{"compound": "HfPt3S3Se5", "space_group": "Pm", "system": "sheet, 1 layer", "method": "r2SCAN+D3(BJ)", "remark": "doubtful", "IP [eV]": 5.6}
{"compound": "VGaC₂", "space_group": "P3m1", "system": "Ge on the Ga site (Ge_Ga) (4-fold site), 1 of 8 replaced", "method": "PET-MAD-S 1.6 (machine-learned potential)", "substitution energy [eV]": -0.6}
{"compound": "Al₃YLa₂O₉", "space_group": "P3̄m1", "method": "DFT-PBE", "formation energy from the elements [eV/atom]": -3.3}
{"compound": "ordered AlP₀.₂As₀.₄Sb₀.₄", "space_group": "P1", "method": "DFT-PBE", "lattice parameter a [Å]": 4.155, "b-axis length [Å]": 5.881, "unit cell dimension c [Å]": 11.00}
{"compound": "TiVSi₂", "space_group": "Cmmm", "system": "Mn on the vanadium site (Mn_V), 1 of 8 replaced", "method": "DFT (r2SCAN)", "density of states N(E) averaged over approximately E_F ± 0.4 eV [states/eV per atom]": 0.631, "DOS spin polarization near E_F [%]": 0.75, "total magnetic moment per cell [μ_B]": 2.88, "highest spin moment of any atom [μ_B]": 2.949}
{"compound": "GeBiSbSe₄", "space_group": "R3m", "system": "freestanding sheet, 1-layer-thick film", "method": "hybrid DFT (HSE06)", "remark": "doubtful", "EA [eV]": 4.8}
{"compound": "In2Ga3As5", "space_group": "R3m", "system": "(11-20) surface, 8.3 Å film", "method": "DFT-PBEsol", "computed VBM–CBM gap [eV]": 1.0, "lab value": "Ga0.6In0.4As (alloy, F-43m): band gap = 0.9 eV (polycrystal, direct, n-type, extrapolated to 0 K, optical absorption)"}
{"compound": "AlB₃P₄", "space_group": "P4̄3m", "method": "PET-OMat-S (machine-learned potential)", "formation energy from the elements [eV/atom]": -0.2}
{"compound": "AlInMgO₄(112̄0) surface", "space_group": "R3m", "system": "8.2 Å thin film", "method": "DFT-PBEsol", "mean nearest-neighbour (NN) spacing [Å]": 1.914, "film thickness (nucleus to nucleus) [Å]": 6.856, "closest atom–atom distance [Å]": 1.775}
{"compound": "Al₃BN₄", "system": "freestanding sheet", "method": "PET-OMAD-S (machine-learned potential)", "formation energy from the elements [eV/atom]": -0.8}
{"compound": "ordered Mg₀.₂₅Cd₀.₂₅Zn₀.₅O", "space_group": "P3m1", "system": "neutral Mg-site vacancy (V_Mg), 32-atom supercell", "method": "DFT-PBEsol", "remark": "doubtful: the moment doesn't fit the electron count, so bands are partly filled on this k-mesh", "total magnetic moment per cell [μ_B]": 1.751, "highest spin moment of any atom [μ_B]": 0.290}
{"compound": "2H-tin disulfide", "space_group": "P3̄m1", "system": "freestanding sheet, 2 ML", "method": "r2SCAN+rVV10", "IP [eV]": 7.1, "lab value": "SnS2 (P-3m1): ionisation energy = 6.44 eV (single crystal, 300 K, slight surface contamination, possible band bending, XPS)"}